Computed values

PBE+D3(BJ) gives MoNbSe4 in P-6m2, hexagonal ((0001) plane strained biaxially by +1.6%) an average DOS within approximately ±0.2 eV of the Fermi level of 0.476 states/eV per atom, an E_strained − E_unstrained of 6.020 meV per atom and an average in-plane stress (tensile positive) of 3.081 GPa. PET-MAD-S 1.6 (machine-learned potential) predicts that Zn6S2Se3Te in P3m1, trigonal has a GH of 29.47 GPa, a Hill-averaged Young's modulus of 76.31 GPa, an elastic tensor component C11 of 102.5 GPa, an elastic tensor component C12 of 44.59 GPa, an elastic tensor component C13 of 35.23 GPa and an elastic tensor component C33 of 122.7 GPa. HSE06@PBE gives Zn2PI in R3m, rhombohedral (pressure: 0.5 GPa) a calculated band gap of 1.84 eV. PBE+U gives RbMn2F6 in Imma, orthorhombic a net spin moment of 1.00 μB per atom. GW (G0W0@LDA) predicts that macedonite (lead(II) titanate) has a calculated minimum direct energy gap of 3.767 eV. MACE-MPA-0+D3(BJ) (machine-learned potential) gives 1T-SnSe2 in P-3m1 (remark: without LO-TO splitting) a highest-frequency Γ mode without LO–TO splitting of 212 1/cm. PBE+D3(BJ) gives Hf2ZrS6 in R-3, rhombohedral ((0001) plane strained biaxially by +2.25%) a calculated minimum direct energy gap of 1.530 eV. optB88-vdW predicts that TaSnS2Se2 in P3m1, trigonal ((0001) plane strained biaxially by -2.4%) (remark: doubtful) has an E_strained − E_unstrained of 13.12 meV per atom.